First-principles data

Crystal  Case  Method  Remark  Result
amorphous ternary oxide containing gallium and zinc in a mole ratio of 1 to 1  Ga atom (neighbours O at 1.84, 1.84, 1.84 and 1.86 Å; nearest metal Zn at 3.08 Å; 4.78 Å from the defect) at an O vacancy holding two H (charge +1; as H2; the missing O was bonded to 2 Ga and 2 Zn; nearest metals Ga at 1.9 Å, Zn at 2.4 Å, Zn at 3.0 Å, Zn at 3.0 Å and Ga at 3.1 Å)  LAK on r2SCAN geometries  not checked against measurements; a learned potential made the glass; the isotropic part lacks core polarization; this form is never the stable one in HSE06  isotropic ⁶⁹Ga hyperfine coupling 255 MHz; principal ⁶⁹Ga hyperfine value (smallest in size) 248 MHz; principal ⁶⁹Ga hyperfine value (middle in size) 248 MHz; principal ⁶⁹Ga hyperfine value (largest in size) 269 MHz
amorphous InGaZnO₄  metal with the most spin at an O vacancy (charge +1)  DFT (r2SCAN)  not checked against measurements; a learned potential made the glass; this method's Ga and In couplings were 30 to 70% too small in two measured radicals; the isotropic part lacks core polarization; such forms are almost never the stable ones; some sites may ionize in a larger cell; some sites ionize in HSE06  isotropic ⁶⁹Ga hyperfine coupling (mean over 25 sites where that is Ga) 1702 MHz; isotropic ⁶⁹Ga hyperfine coupling (lowest of 25 sites where that is Ga) 825 MHz; isotropic ⁶⁹Ga hyperfine coupling (highest of 25 sites where that is Ga) 4466 MHz; scatter (1σ) of the isotropic ⁶⁹Ga hyperfine coupling (over 25 sites where that is Ga) 739 MHz
amorphous ternary oxide containing gallium and zinc in a mole ratio of 5 to 1  Ga atom (neighbours O at 1.84, 1.86 and 1.97 Å; nearest metal Zn at 3.02 Å; 1.81 Å from the defect) with the most spin in its sphere at an O vacancy (charge +1; the missing O was bonded to 2 Ga and 1 Zn; nearest metals Ga at 1.8 Å, Zn at 2.0 Å, Ga at 2.7 Å, Ga at 3.2 Å and Ga at 3.7 Å)  HSE06 on r2SCAN geometries  not checked against measurements; a learned potential made the glass; this method's Ga and In couplings were 30 to 70% too small in two measured radicals; the isotropic part lacks core polarization; this form is never the stable one in HSE06  isotropic ⁶⁹Ga hyperfine coupling 2649 MHz; principal ⁶⁹Ga hyperfine value (smallest in size) 2578 MHz; principal ⁶⁹Ga hyperfine value (middle in size) 2581 MHz; principal ⁶⁹Ga hyperfine value (largest in size) 2789 MHz
amorphous mixed oxide of indium, gallium and zinc in the atomic proportions 1:3:2  Ga atom (neighbours O at 1.81, 1.82, 1.89 and 1.93 Å; nearest metal Ga at 2.98 Å; 4.7 Å from the defect) at an O vacancy (charge +1; the missing O was bonded to 2 Ga and 1 Zn; nearest metals Ga at 1.8 Å, Ga at 1.9 Å, Zn at 2.7 Å, Ga at 3.5 Å and Zn at 3.6 Å)  DFT (r2SCAN)  not checked against measurements; a learned potential made the glass; this method's Ga and In couplings were 30 to 70% too small in two measured radicals; the isotropic part lacks core polarization; this form is never the stable one in HSE06  isotropic ⁶⁹Ga hyperfine coupling 27.4 MHz; principal ⁶⁹Ga hyperfine value (smallest in size) 25.2 MHz; principal ⁶⁹Ga hyperfine value (middle in size) 25.8 MHz; principal ⁶⁹Ga hyperfine value (largest in size) 31.2 MHz
amorphous ternary oxide containing gallium and zinc in a mole ratio of 2 to 1  Ga atom (neighbours O at 1.82, 1.84 and 1.88 Å; nearest metal Ga at 2.80 Å; 1.48 Å from the defect) at an O vacancy (charge +1; the missing O was bonded to 3 Ga; nearest metals Ga at 1.5 Å, Ga at 2.0 Å, Ga at 2.9 Å, Zn at 3.4 Å and Ga at 3.5 Å)  LAK on r2SCAN geometries  not checked against measurements; a learned potential made the glass; the isotropic part lacks core polarization; this form is never the stable one in HSE06  isotropic ⁶⁹Ga hyperfine coupling 935 MHz; principal ⁶⁹Ga hyperfine value (smallest in size) 874 MHz; principal ⁶⁹Ga hyperfine value (middle in size) 878 MHz; principal ⁶⁹Ga hyperfine value (largest in size) 1054 MHz
amorphous Ga₂O₃  Ga atom (neighbours O at 1.85, 1.88 and 1.89 Å; H at 2.06 Å; nearest metal Ga at 2.71 Å; 1.79 Å from the defect) with the most spin in its sphere at an O vacancy holding one H (charge 0; as H on metal; the missing O was bonded to 3 Ga; nearest metals Ga at 1.6 Å, Ga at 1.8 Å, Ga at 2.0 Å, Ga at 3.2 Å and Ga at 3.4 Å)  LAK on r2SCAN geometries  not checked against measurements; a learned potential made the glass; the isotropic part lacks core polarization; this form is never the stable one in HSE06  isotropic ⁶⁹Ga hyperfine coupling 1255 MHz; principal ⁶⁹Ga hyperfine value (smallest in size) 1208 MHz; principal ⁶⁹Ga hyperfine value (middle in size) 1208 MHz; principal ⁶⁹Ga hyperfine value (largest in size) 1350 MHz
amorphous In-Ga oxide (In:Ga = 1:5)  Ga atom (neighbours O at 1.77, 1.83 and 1.93 Å; H at 1.75 Å; nearest metal Ga at 3.14 Å; 1.75 Å from the defect) with the most spin in its sphere at an O vacancy holding two H (charge +1; as H2; the missing O was bonded to 1 In and 2 Ga; nearest metals Ga at 1.9 Å, Ga at 2.2 Å, In at 2.4 Å, Ga at 3.3 Å and Ga at 3.6 Å)  LAK on r2SCAN geometries  not checked against measurements; a learned potential made the glass; the isotropic part lacks core polarization; this form is never the stable one in HSE06  isotropic ⁶⁹Ga hyperfine coupling 1350 MHz; principal ⁶⁹Ga hyperfine value (smallest in size) 1277 MHz; principal ⁶⁹Ga hyperfine value (middle in size) 1279 MHz; principal ⁶⁹Ga hyperfine value (largest in size) 1493 MHz
amorphous In-Ga-Zn oxide (In:Ga:Zn = 5:1:6)  Ga atom (neighbours O at 1.81, 1.83 and 1.87 Å; nearest metal In at 3.02 Å; 1.81 Å from the defect) with the most spin in its sphere at an O vacancy (charge +1; the missing O was bonded to 2 In, 1 Ga and 1 Zn; nearest metals Ga at 1.8 Å, In at 2.0 Å, Zn at 2.4 Å, In at 2.7 Å and In at 3.6 Å)  DFT (r2SCAN)  not checked against measurements; a learned potential made the glass; this method's Ga and In couplings were 30 to 70% too small in two measured radicals; the isotropic part lacks core polarization; this form is never the stable one in HSE06  isotropic ⁶⁹Ga hyperfine coupling 1131 MHz; principal ⁶⁹Ga hyperfine value (smallest in size) 1066 MHz; principal ⁶⁹Ga hyperfine value (middle in size) 1069 MHz; principal ⁶⁹Ga hyperfine value (largest in size) 1257 MHz
amorphous ternary oxide containing gallium and zinc in a mole ratio of 1 to 5  Ga atom (neighbours O at 1.82, 1.85, 1.90 and 1.92 Å; nearest metal Zn at 2.82 Å; 4.59 Å from the defect) at an O vacancy holding one H (charge 0; as H on metal; the missing O was bonded to 4 Zn; nearest metals Zn at 1.9 Å, Zn at 1.9 Å, Zn at 1.9 Å, Zn at 2.7 Å and Zn at 2.9 Å)  DFT (r2SCAN)  not checked against measurements; a learned potential made the glass; it may ionize in a larger cell; this method's Ga and In couplings were 30 to 70% too small in two measured radicals; the isotropic part lacks core polarization; this form is never the stable one in HSE06  isotropic ⁶⁹Ga hyperfine coupling 54.3 MHz; principal ⁶⁹Ga hyperfine value (smallest in size) 52.8 MHz; principal ⁶⁹Ga hyperfine value (middle in size) 53.0 MHz; principal ⁶⁹Ga hyperfine value (largest in size) 57.0 MHz
amorphous ternary oxide containing indium and gallium in a mole ratio of 1 to 1  Ga atom (neighbours O at 1.82, 1.83 and 1.85 Å; H at 1.61 Å; nearest metal Ga at 3.18 Å; 1.61 Å from the defect) at an O vacancy holding one H (charge 0; as H on metal; the missing O was bonded to 3 Ga; nearest metals Ga at 1.8 Å, In at 2.0 Å, Ga at 2.7 Å, Ga at 3.3 Å and Ga at 3.4 Å)  HSE06 on r2SCAN geometries  not checked against measurements; a learned potential made the glass; this method's Ga and In couplings were 30 to 70% too small in two measured radicals; the isotropic part lacks core polarization; this form is never the stable one in HSE06  isotropic ⁶⁹Ga hyperfine coupling 33.2 MHz; principal ⁶⁹Ga hyperfine value (smallest in size) 30.1 MHz; principal ⁶⁹Ga hyperfine value (middle in size) 30.6 MHz; principal ⁶⁹Ga hyperfine value (largest in size) 38.8 MHz
amorphous In-Ga oxide (In:Ga = 3:1)  Ga atom (neighbours O at 1.83, 1.84 and 1.88 Å; nearest metal In at 3.14 Å; 1.79 Å from the defect) with the most spin in its sphere at an O vacancy (charge +1; the missing O was bonded to 2 In and 1 Ga; nearest metals Ga at 1.8 Å, In at 2.1 Å, In at 2.7 Å, In at 2.9 Å and In at 3.7 Å)  HSE06 on r2SCAN geometries  not checked against measurements; a learned potential made the glass; this method's Ga and In couplings were 30 to 70% too small in two measured radicals; the isotropic part lacks core polarization; this form is never the stable one in HSE06  isotropic ⁶⁹Ga hyperfine coupling 1797 MHz; principal ⁶⁹Ga hyperfine value (smallest in size) 1727 MHz; principal ⁶⁹Ga hyperfine value (middle in size) 1729 MHz; principal ⁶⁹Ga hyperfine value (largest in size) 1934 MHz
amorphous mixed oxide of indium, gallium and zinc in the atomic proportions 1:2:1  Ga atom (neighbours O at 1.83, 1.85 and 1.89 Å; H at 1.60 Å; nearest metal Ga at 3.17 Å; 1.6 Å from the defect) at an O vacancy holding one H (charge 0; as H on metal; the missing O was bonded to 1 In, 2 Ga and 1 Zn; nearest metals Ga at 1.7 Å, In at 1.8 Å, Ga at 2.1 Å, Zn at 2.6 Å and Zn at 3.6 Å)  LAK on r2SCAN geometries  not checked against measurements; a learned potential made the glass; the isotropic part lacks core polarization; this form is never the stable one in HSE06  isotropic ⁶⁹Ga hyperfine coupling 479 MHz; principal ⁶⁹Ga hyperfine value (smallest in size) 454 MHz; principal ⁶⁹Ga hyperfine value (middle in size) 455 MHz; principal ⁶⁹Ga hyperfine value (largest in size) 529 MHz